| formula | space group | case | method | electron affinity χ [eV] |
|---|---|---|---|---|
| As2 Be2 Mg1 | P-3m1 | (11-20) face, film thickness 15.1 Å | HSE06@PBE | 3.49 |
| Ge5Si | Imm2 | (010) surface, 6.0 Å film, hydrogen-capped | PBE | 3.44 |